Calculated properties

- P for Si in the film (site 21, with 6 Ti, 1 Ge and 1 Si as neighbours) at a contact of amorphous Ti0.50(Si,Ge)0.50 on Si0.5Ge0.5, wide sample 3: HSE06 + spin-orbit coupling segregation energy from the bulk -0.91 eV, shift of the electron barrier -0.007 eV
- As-doped a-Ti0.33Si0.67/Si contact (sample 3, dopant on Si site 1 in plane 4, with 4 Si neighbors): HSE06 + spin-orbit coupling segregation energy from the bulk -0.53 eV, shift of the electron barrier -1.06 eV
- B-doped a-Ti0.50Si0.50/Si contact (sample 5, dopant on Si site 1 in plane 4, with 4 Si neighbors): HSE06 + spin-orbit coupling segregation energy from the bulk -1.14 eV, shift of the electron barrier 0.670 eV
- substitutional boron impurity at the amorphous-Co0.50Si0.50-on-Si contact (sample 4, atomic plane 1, Si site 3, first shell of 3 Co and 2 Si): r2SCAN (VASP, unrelaxed, k points: 2, spin: False) segregation energy from the bulk -0.45 eV, shift of the electron barrier 0.120 eV
- Sb-doped a-Ti0.50Si0.50/Si contact (sample 1, dopant on Si site 1 in plane 2, with 4 Si neighbors): r2SCAN (VASP, relaxed, k points: 4, spin orbit: False) segregation energy from the bulk -0.65 eV, shift of the electron barrier -0.037 eV, volume added by the dopant 10.5 Å³
- Ga for Si in plane 4 (site 2, with 2 Ge and 2 Si as neighbours) at a contact of amorphous Ti0.62(Si,Ge)0.38 on Si0.5Ge0.5, sample 1: HSE06 + spin-orbit coupling segregation energy from the bulk -0.24 eV, shift of the electron barrier 0.649 eV
- substitutional sulfur impurity at the amorphous-Ti0.50Si0.50-on-Si contact (sample 11, atomic plane 2, Si site 3, first shell of 3 Ti and 3 Si): r2SCAN (our DFT code, on VASP's structure, force limit: 0.01) segregation energy from the bulk -2.29 eV, shift of the electron barrier -0.021 eV
- substitutional phosphorus impurity at the amorphous-Pt0.50Si0.50-on-Si contact (sample 2, atomic plane 1, Si site 1, first shell of 2 Pt and 2 Si): r2SCAN (VASP, relaxed) segregation energy from the bulk -0.82 eV, shift of the electron barrier -0.136 eV, volume added by the dopant 0.965 Å³